* CuSnO2 (space group P4mm), sheet, 1 layer: PBE+D3(BJ) enthalpy of formation -0.70 eV/atom
* PbSi$_3$C$_4$ (space group P3m1): DFT (PBEsol) bulk modulus B$_0$ 179 GPa
* B1 indium nitride, neutral H interstitial, 32-atom cell: DFT (PBE) DOS near E$_F$ (about ±0.4 eV) 0.053 states/eV per atom
* Hf2SSeTe2 (space group Cm), sheet, 1 layer: PET-OMat-S (machine-learned potential) (remark: doubtful: it includes the strain energy of another functional's geometry) enthalpy of formation -1.14 eV/atom